First-principles data

DFT (r2SCAN) predicts that Ta3VW6 in P21/m has a volume per atom of 16.1 Å³/atom. r2SCAN+U+rVV10 predicts that KSrMnBr5 in C2/c has a volume per atom of 36.1 Å³/atom. DFT (r2SCAN) predicts that orthorhombic Sr2Au4Zn5 in Fmmm has a volume per atom of 20.7 Å³/atom. DFT (r2SCAN) predicts that ScAl7 in Fm-3m has a volume per atom of 16.7 Å³/atom.